Calculated properties

formula & symmetry & case & functional & result \\
\hline
AuKRbSb & No. 11 & - & PBEsol & lowest zone-centre optic mode frequency (negative when imaginary) 29.57 cm^-1 \\
chalcopyrite ZnSiN$_{2}$ & - & -1% biaxial strain parallel to (110) & PET-OMat-S (machine-learned potential) & lowest zone-centre optic mode frequency (negative when imaginary) 170.5 cm^-1 \\
TaRb$_{2}$SI$_{5}$ & No. 107 & lattice fixed to that of Rb$_{2}$TaSBr$_{5}$ & rev-vdW-DF2 & lowest zone-centre optic mode frequency (negative when imaginary) -36.92 cm^-1 \\
La$_{2}$SeO$_{5}$ & No. 39 & - & r²SCAN & lowest zone-centre optic mode frequency (negative when imaginary) -47.95 cm^-1; mean high-frequency relative permittivity 3.704; polarization-averaged long-wavelength refractive index 1.925 \\
CaBaLi$_{2}$As$_{2}$ & No. 164 & - & LDA & lowest zone-centre optic mode frequency (negative when imaginary) 75.26 cm^-1 \\
Ti$_{3}$SnCGe$_{3}$ & No. 156 & - & PBEsol & lowest zone-centre optic mode frequency (negative when imaginary) -89.75 cm^-1 \\
PtRh$_{2}$Pd & No. 119 & - & SevenNet-l3i5 (machine-learned potential) & lowest zone-centre optic mode frequency (negative when imaginary) 94.24 cm^-1 \\
Nb$_{2}$TiPtS$_{8}$ & No. 156 & +2.4% biaxial strain parallel to (0001) & rVV10 & lowest zone-centre optic mode frequency (negative when imaginary) 21.93 cm^-1 \\